DFT results

tetragonal yttrium nickel borocarbide (I4/mmm, tetragonal), (1 0 0)-oriented surface, 7.0 Å slab; DFT (LDA); density of electronic states g(E) within roughly 0.2 eV on either side of the Fermi level: 0.509 states/eV per atom
hexagonal C1 N3 Ta4 (P-6m2, hexagonal); DFT-PBEsol; density of electronic states g(E) within roughly 0.2 eV on either side of the Fermi level: 0.344 states/eV per atom; shear modulus (VRH average): 234.4 GPa; E_VRH: 573.6 GPa; single-crystal elastic constant C11: 640.0 GPa; single-crystal elastic constant C12: 208.9 GPa; single-crystal elastic constant C13: 143.3 GPa
tetragonal Cr1 Mo1 W1 (P4/nmm, tetragonal), (1 0 0)-oriented surface, 9.1 Å slab; DFT-HSE06; density of electronic states g(E) within roughly 0.2 eV on either side of the Fermi level: 0.523 states/eV per atom
In5PAs4 (I4/mmm), (100) surface, 6.0 Å film; WC; density of electronic states g(E) within roughly 0.2 eV on either side of the Fermi level: 0.781 states/eV per atom
Sr3Co2O4Cl2 (I4/mmm), (101) surface, 7.6 Å film; DFT (LDA); density of electronic states g(E) within roughly 0.2 eV on either side of the Fermi level: 0.611 states/eV per atom; largest atomic spin magnetic moment: 2.266 μ_B
tetragonal Hf1 Ni1 Pd1 (I4mm, tetragonal), (1 0 0)-oriented surface, 8.2 Å slab; v2-sregTM; density of electronic states g(E) within roughly 0.2 eV on either side of the Fermi level: 0.560 states/eV per atom
tetragonal N4 Ti4 V1 (I4/m, tetragonal); DFT-HSE06; density of electronic states g(E) within roughly 0.2 eV on either side of the Fermi level: 0.323 states/eV per atom
orthorhombic Ge1 Ta1 Te4 (Cmc21, orthorhombic), nanosheet, 2 ML; HSE06+D3(BJ); density of electronic states g(E) within roughly 0.2 eV on either side of the Fermi level: 0.349 states/eV per atom
Sc3RuPt2 (P-3m1), (10-10) surface, 11.8 Å film; GAM (remark: doubtful); density of electronic states g(E) within roughly 0.2 eV on either side of the Fermi level: 0.567 states/eV per atom
monoclinic Ag3 Ca2 In2 (C2/m, monoclinic), (0 0 1)-oriented surface, 13.1 Å slab; DFT-PBEsol; density of electronic states g(E) within roughly 0.2 eV on either side of the Fermi level: 0.528 states/eV per atom
monoclinic Co1 S4 Ti2 (C2/m, monoclinic), (1 0 0)-oriented surface, 11.0 Å slab; DFT-HSE06; density of electronic states g(E) within roughly 0.2 eV on either side of the Fermi level: 0.210 states/eV per atom; spin polarization near EF: 40.03 %; largest atomic spin magnetic moment: 1.436 μ_B
tetragonal In1 Nb5 (P4/mmm, tetragonal); r2SCAN+rVV10; density of electronic states g(E) within roughly 0.2 eV on either side of the Fermi level: 0.759 states/eV per atom